First-principles data

Task: estimate the rev-vdW-DF2//r2SCAN+rVV10 result for the reaction Mg* + 2 F* + 2 SiCl4(g) → Mg vacancy + MgCl2(g) + 2 SiFCl3(g) at a top Mg atom (originally bonded to 5 F) on (110) facet of MgF2 (1.58 nm² surface cell) (remark: r2SCAN+rVV10 missed its lab check on which materials etch).
Answer: overall reaction energy, normalized per atom removed 4.19 eV

Task: estimate the HISS result for interstitial O in amorphous InGaZnO4 (cooled at 3 K/ps) (at a site where it rests at charge 0 as a peroxide ion, with O bonded to Ga at 2.04 Å, Zn at 2.13 Å, In at 2.27 Å, and O bonded to In at 2.16 Å, In at 2.20 Å) (remark: a learned potential made the glass; not checked against measurements, and a related check on crystals missed; a single hole may be bound too weakly; one site in one model; includes a lasting rearrangement of the glass).
Answer: effective correlation energy U -1.68 eV

Task: estimate the ωB97M-V//PBE0-D3(BJ) result for the gas-phase reaction Rh(thd)3 + H2 → RhH(thd)2 + Hthd (thd: 2,2,6,6-tetramethyl-3,5-heptanedionato) (remark: not checked against measurements; oxidative addition wasn't searched).
Answer: enthalpy of activation at 298 K (one step, relative to separated reactants) 154.8 kJ/mol, ΔG‡ (298 K, 1 bar), one step, relative to separated reactants 184 kJ/mol, ΔG‡ (500 K, 1 bar), one step, relative to separated reactants 205 kJ/mol and ΔG‡ (700 K, 1 bar), one step, relative to separated reactants 226 kJ/mol

Task: estimate the ωB97M-V/C-PCM//B3LYP-D4 result for Hf–O bond cleavage in Hf(OH)3-OHf(OH)3 (a cluster model of HfO2) by HF2⁻ in aqueous solution (no further explicit waters, etchant at 1 mol/L, a path on which the metal first binds the new group) (remark: this method missed its lab check; the change with temperature is unreliable; the metal has fewer neighbors than in many solids, so may react far more easily than its film; the metal may hold too few waters; with so few waters the separated reactants lie too high, so the etchant seems too reactive; ωB97M-V's barriers on metals are below measured ones; forms with a further bridge, which can be much lower, were left out).
Answer: log₁₀(k_TST/s⁻¹) per bond (80 °C, [etchant] = 1 M) 2.7

Q: What does HSE06 on r2SCAN geometries give for a Ga atom (bonded to 4 O at 1.82 to 1.88 Å) in amorphous oxide with a metal composition of In:Ga:Zn = 1:1:2 (defect-free, melt-quenched sample 4) (remark: such values missed their lab check; a learned potential made the glass)?
A: The C_Q(⁷¹Ga) is -14.9 MHz.

Q: What does harmonic transition-state theory on r2SCAN+rVV10//rev-vdW-DF2 give for cleavage of CCCCC* into CCC* and C2* on MnP-type RhSi(011) terminated by Si (axis convention b < a < c) (remark: the same calculation in rev-vdW-DF2 missed its lab check on barriers; a much lower path may exist)?
A: The log₁₀ of the forward rate constant kf (s⁻¹) at 200 °C is -8.7, the log₁₀ of the forward rate constant kf (s⁻¹) at 300 °C is -4.9, the log₁₀ of the forward rate constant kf (s⁻¹) at 400 °C is -2.3 and the log10 of the reverse rate constant in s⁻¹ at 300 °C, per site at unit coverages is 1.6.

Q: What does r2SCAN+rVV10//rev-vdW-DF2 give for SiH2Cl2 adsorbed on Si-terminated C49-TiSi2(021) (axes a < c < b) (remark: the same calculation in rev-vdW-DF2 missed its lab check on binding energies; some starts fell apart, so it may be short-lived)?
A: The harmonic Gibbs free energy of adsorption at 10 Pa and 200 °C is 0.82 eV, the harmonic Gibbs free energy of adsorption at 10 Pa and 300 °C is 1.05 eV and the harmonic Gibbs free energy of adsorption at 10 Pa and 400 °C is 1.27 eV.

Task: estimate the CCSD(T)//PBE0-D3(BJ) result for the gas-phase reaction ZnMe(NMe2) → ZnHMe + MeN=CH2 (remark: not checked against measurements).
Answer: enthalpy of reaction at 298 K 107.7 kJ/mol

Task: estimate the r²SCAN result for Co on Ru's site at the top of the slip by 1/3[1-100] on (0001) in Ru (space group P63/mmc).
Answer: local magnetic moment on Co in the site adjacent to the fault plane 1.82 μ_B and local magnetic moment on Co in the bulk-like region away from the fault 1.58 μ_B

Q: What does ωB97M-V/SMD//B3LYP-D4 give for Sn-O bond breaking by HBr(aq) in SnO2 modeled as a Sn(OH)3-OSn(OH)3 cluster (3 additional explicit water molecules, 1 M preassociated etchant, incoming ligand binds to the metal first) (remark: this method missed its lab check; the metal has fewer neighbors than in many solids, so may react far more easily than its film; the metal may hold too few waters; ωB97M-V's barriers on metals are below measured ones; forms with a further bridge, which can be much lower, were left out)?
A: The activation free energy at 25 °C (largest rise from the reactants or any earlier minimum) is 49.0 kJ/mol and the log10(k_Eyring/s⁻¹) per bond at 25 °C with 1 mol/L pre-associated etchant is 4.2.

Q: What does LAK on r2SCAN geometries give for an O atom (bonded to 2 Ga and 1 Zn; 3.26 Å from the defect) at interstitial H (charge +1; as a hydroxyl; nearest metals In at 2.4 Å, Ga at 2.5 Å, Ga at 2.6 Å, Ga at 2.8 Å and Ga at 3.0 Å) in amorphous oxide with a metal composition of In:Ga:Zn = 1:4:1 (remark: such values missed their lab check; a learned potential made the glass)?
A: The ¹⁷O quadrupolar coupling constant C_Q is 5.26 MHz.

Q: What does r²SCAN give for an O atom (bonded to 1 In and 3 Zn; 2.15 Å from the defect) at an O vacancy (charge +2; the missing O was bonded to 1 In and 3 Zn; nearest metals In at 2.1 Å, Zn at 2.3 Å, Zn at 2.7 Å, Zn at 3.1 Å and Zn at 3.2 Å) in a-InZnO (In:Zn = 1:3) (remark: not checked against measurements; a learned potential made the glass; without the cell's charged background, about 0.2 eV higher per unit of positive charge; with the core hole its sign may differ)?
A: The initial-state oxygen 1s core-electron binding energy minus its mean value in the film without defects is 0.57 eV and the initial-state O 1s core-level shift (CLS) from the same atom's binding energy in the pristine structure is 0.63 eV.